Computed values

r²SCAN+rVV10 predicts that the reaction MoCl5 → MoCl4* + Cl* at a full inhibitor layer of butanoic acid (bound by nPrCOOH → C4H7O2* + ½ H2; 5.6 per nm²) on clean TiN (100) facet (1.78 nm² of surface per supercell) (remark: not checked against measurements; a product has no bond to the surface, and might desorb) has an E(adsorbed products) − E(separated reactants) of 0.11 eV.
HSE06-D3(BJ)//r²SCAN+rVV10 gives the reaction Ru(tmm)(CO)3 → Ru(tmm)(CO)2* + CO (Ru(tmm)(CO)3 = tricarbonyl(trimethylenemethane)ruthenium) on hydroxylated monoclinic HfO2(-111) slab with a terminal OH density of 2.3 nm⁻² and a bridging OH density of 2.3 nm⁻² (1.31 nm² of surface per supercell) (remark: not checked against measurements) an E(adsorbed products) − E(separated reactants) of 0.22 eV, an energy of the separated products relative to the separated reactants of 0.42 eV and an energy required to desorb the gaseous product of 0.20 eV.
rev-vdW-DF2//r²SCAN+rVV10 gives the reaction OMe* + HfCl4 → Cl* + HfCl3(OMe) on low-cristobalite SiO2(101) carrying 4.9 surface-bound OCH3 species per nm² (1.63 nm² of surface per supercell) (remark: not checked against measurements) an E(adsorbed products) − E(separated reactants) of 0.28 eV, an energy of the separated products relative to the separated reactants of 0.32 eV and an energy required to desorb the gaseous product of 0.04 eV.
r²SCAN+rVV10 gives the reaction O-[C6H11]* + Ru(EtCp)2 → O-Ru(EtCp)* + [C6H11]EtCp* (Ru(EtCp)2 = bis(ethylcyclopentadienyl)ruthenium) at a full inhibitor layer of 3-hexyne (bound by hexyne + H* → C6H11*; 2.8 per nm²), less one molecule per cell, on wz-CoO(0001) with 5.7 bridging OH nm⁻², as a model of the native oxide on cobalt (1.40 nm² of surface per supercell) (remark: not checked against measurements) an E(adsorbed products) − E(separated reactants) of 1.11 eV.
rev-vdW-DF2//r²SCAN+rVV10 gives the reaction C4H9S* → C4H9* + S* at a full inhibitor layer of butanethiol (bound by BuSH → C4H9S* + ½ H2; 6.1 per nm²) on clean (110) surface of tungsten (1.48 nm² of surface per supercell) (remark: r2SCAN+rVV10 missed its lab check on layers' densities and losses; the products may lie far above their lowest places) a ΔE_rxn to the adsorbed products of -0.28 eV.
optB88-vdW//r²SCAN+rVV10 predicts that the reaction Mo(C6H6)(C6H6·H)* + H2 → Mo(C6H6·H)(H2)* + C6H6 (with the co-reactant's H-H bond parted) on β-Si3N4(0001) with 6.0 OH and 6.0 NH per nm², carrying the product of O-H* + Mo(C6H6)2 → O-Mo(C6H6)(C6H6·H)* (1.50 nm² of surface per supercell) (remark: not checked against measurements; the slab has a lower form) has an E(adsorbed products) − E(separated reactants) of -0.10 eV, an energy of the separated products relative to the separated reactants of 0.35 eV and an energy required to desorb the gaseous product of 0.45 eV.
r²SCAN+rVV10 gives the reaction [C2H6N]* + Ru(EtCp)2 → EtCp* + [C2H6N]Ru(EtCp) (Ru(EtCp)2 = bis(ethylcyclopentadienyl)ruthenium) at a full inhibitor layer of (dimethylamino)trimethylsilane (bound by SiMe3(NMe2) → SiC3H9* + C2H6N*; 1.1 per nm²) on (2×2) oxygen-covered Ru(0001) surface (¼ ML in threefold hcp sites) (1.76 nm² of surface per supercell) (remark: not checked against measurements; a structure isn't fully relaxed) an energy of the separated products relative to the separated reactants of 2.97 eV.
r²SCAN+rVV10 gives the reaction Hf(NMe2)4 → C8H23HfN4* + H* (by C-H scission; Hf(NMe2)4 = tetrakis(dimethylamido)hafnium) at a full inhibitor layer of aniline (bound by aniline → C6H6N* + ½ H2; 3.9 per nm²), less one molecule per cell, on clean (100) surface of copper (1.01 nm² of surface per supercell) (remark: not checked against measurements; a product has no bond to the surface, and might desorb; the inhibitors move aside, over an unknown barrier) an E(adsorbed products) − E(separated reactants) of 0.06 eV.